DFT results

compound  space group  system  functional  remark  calculated bandgap [eV]
Sr3HfMn2O9  P-3m1  -  HSE06  -  3.14
Hf4N3  C2/m  -1% biaxial strain in the (001) plane  HSE06  -  0.00
Sr2AuAsO6  C2/m  +0.75% biaxial strain in the (010) plane  r²SCAN  -  1.92
TiNb4N5  C2/m  at 6 GPa  GGA-PBEsol  -  0.00
Sc2AlNbO7  Cm  -  HSE06  -  5.74
TiHf2NbO8  Cm  +2.4% uniaxial strain along [001], other dimensions held  GGA-PBEsol  -  0.00
CaCdMo2O8  I-4  on the lattice of SrCaMo2O8  LDA  -  2.39
Rb2FeBr5  I4mm  -  TM  not the ground state  0.75
MnRh3O8  R-3m  -  rev-vdW-DF2  -  0.00
Zr3NbAl2C2  P-3m1  P-3m1 order with 0% unlike pairs  PBEsol+DMFT  -  0.00
TiV3In2Ge2  P3m1  -  MVS  -  0.00
V4CoNi3Si4  Pmm2  at 6 GPa  HSE06  -  0.00